Computed values

* 2H-WTe₂: r2SCAN+rVV10 heat of formation -0.07 eV/atom; vs observed: WTe2 (Pmn21): formation enthalpy = -38 kJ/mol (single crystal, 298.15 K, fluorine combustion calorimetry)
* LiYSiO₄ in Cc, No. 9: r²SCAN heat of formation -3.23 eV/atom
* ThTe₂Br₂ in C2/m, No. 12: rev-vdW-DF2 heat of formation -1.24 eV/atom
* AlZr₃S₆ in P321, No. 150: r2SCAN+rVV10 heat of formation -1.56 eV/atom
* NbSiSb in P4/nmm, No. 129: r2SCAN+rVV10 heat of formation -0.49 eV/atom
* YCu₃S₃ in R3̄, No. 148: r2SCAN+D4 heat of formation -1.02 eV/atom
* Mo₂N in P3̄1m, No. 162: r²SCAN heat of formation -0.31 eV/atom; vs observed: Mo2N (phase not stated): formation enthalpy = -19.5 kcal/mol (298.15 K, combustion calorimetry)
* Mn₃SeS₂ in Immm, No. 71: r²SCAN heat of formation -1.01 eV/atom
* Pb₄O₃I₂ in C222, No. 21: GGA-PBE heat of formation -0.94 eV/atom
* NaSnF₃ in R3c, No. 161: HSE06+D3 heat of formation -2.54 eV/atom
* Hf5Sn2Te2Se10 in Pm: r2SCAN+rVV10 heat of formation -1.22 eV/atom
* face-centered cubic Rh: GGA-PBE heat of formation 0.00 eV/atom
* Ba₅Ru₂O₉Br₂ in P6₃/mmc, No. 194: r2SCAN+rVV10 heat of formation -2.34 eV/atom
* Cs₃W₂Cl₉ in P3̄m1, No. 164: r2SCAN+U+rVV10 heat of formation -1.66 eV/atom; vs observed: Cs3W2Cl9 (phase not stated): formation enthalpy = -2507 kJ/mol (298 K, combustion and solution calorimetry)
* Ca₂FeO₄ in Pbca, No. 61: r2SCAN+U heat of formation -2.54 eV/atom
* Li₂Ba₃O₄ in C2/c, No. 15: r²SCAN heat of formation -2.41 eV/atom
* H₄POCl in P1, No. 1: r2SCAN+D4 heat of formation -0.59 eV/atom
* Cs₂SbBrCl₄ in Cm, No. 8: r2SCAN+rVV10 heat of formation -1.70 eV/atom
* LaRuSn₂ in Cmcm, No. 63: GGA-PBE heat of formation -0.52 eV/atom
* MgIrPdGa in F4̄3m, No. 216: GGA-PBE heat of formation -0.55 eV/atom
* LaMgRh₃Ga in P6̄m2, No. 187: r²SCAN heat of formation -0.65 eV/atom
* Cs₂NiO₃ in Cmme, No. 67: r2SCAN+rVV10 heat of formation -1.26 eV/atom
* ordered NaIn₀.₅Ga₀.₅ in F4̄3m, No. 216: r²SCAN heat of formation -0.17 eV/atom
* B₂C₂N in R3̄m, No. 166: r²SCAN heat of formation -0.35 eV/atom